formula & system & method & remark & E$_{TS}$(covered) − E$_{TS}$(clean), both relative to the gas phase [eV] \\
\hline
the reaction Rh(acac)(cod)* → Rh(acac)* + cod* on Rh(111) precovered with 5.7 CO per nm² & 1.57 nm² cell, acac: acetylacetonate, cod: 1,5-cyclooctadiene & rev-vdW-DF2 & this method missed its lab check on clean surfaces' barriers; the clean surface's value is doubtful; only an estimate, as no saddle converged; it binds differently on the clean surface & 0.71 \\
the reaction HCOOH* → CHOH* + O* on Ru(0001) precovered with 2.5 acac per nm² & 1.59 nm² cell, acac: acetylacetonate & rev-vdW-DF2 & this method missed its lab check on clean surfaces' barriers; the clean surface's cell may differ in width & 0.31 \\
reaction H$_{2}$O* + O* → 2 OH* on Ir(211) precovered with 9.1 O per nm² & periodic surface cell of 1.09 square nanometres & rev-vdW-DF2 & this method missed its lab check on clean surfaces' barriers; the layer has a lower arrangement that the search missed; the layer rearranges into a higher form than its reference, and a lower one may exist; the search may have missed a lower arrangement of the layer & 1.12 \\
dissociation of adsorbed CH$_{3}$OH into adsorbed CH$_{3}$O and H on C$_{6}$H$_{6}$-precovered Mo(321) (1.2 C$_{6}$H$_{6}$ per nm²) & periodic surface cell of 1.67 square nanometres & rev-vdW-DF2 & this method missed its lab check on clean surfaces' barriers; the clean surface's cell may differ in width & 0.08 \\